Simulation summary

- ScInS3 (Cmc2_1, no. 36), neutral Vac_{In}: DFT-r2SCAN change of the net moment by a vacancy 1 μB